{"compound": "V2B3", "space_group": "Cmcm", "system": "-2% biaxial strain in the (001) plane", "method": "r²SCAN+D3(BJ)", "calculated band gap [eV]": 0.00}